According to rev-vdW-DF2, CH3C(CH2)CH2 adsorbed on the Hf/N-terminated HfN(100) surface has a minimum bond length from adsorbed-species carbon to surface hafnium of 2.49 angstrom and a longest carbon-carbon bond length in the adsorbate of 1.51 angstrom. At the rev-vdW-DF2 level, an antiparallel bilayer of CdI2-type ZnCl2 on GaS in AbbA CbA stacking (anion positions in capital letters, lowest plane first, strained to remove the lattice mismatch) (remark: not checked against measurements) shows an absolute VBM position (referenced to the vacuum above) of -6.352 eV and an E_CBM w.r.t. the vacuum above the top surface of -3.891 eV. According to r²SCAN+rVV10, an intact Si-O bond near the HfO2/SiO2/Si(110) interface (1.0 Å into the amorphous SiO2 from interface 1, the upper (110) face of Si against SiO2, total charge 0, reaction: among the atoms of Si-O + H2O, a step that breaks O-H and forms O-H, O-Hf and Si-O) (remark: one path at one site in one model; may include a change elsewhere in the stack; not checked against measurements) has an energy change of the reaction (products minus reactants) of 0.33 eV. According to DD-PBE0 on r²SCAN geometries, an extra Ni atom in amorphous WO3 (mean over cells' lowest sites) (remark: not checked against measurements; a learned potential made the glass; charge or spin leaves the guest in some cells; this method may prefer other sites) has a (3+/2+) triple donor level above the valence band of 1.31 eV.